Computed values

We ran DFT-PBEsol on Sc2GaAlO6 (space group Cm) (remark: doubtful) and found that its directional harmonic mean hole mass ⟨1/m<sub>h</sub>*⟩⁻¹ is 1.732 m_e.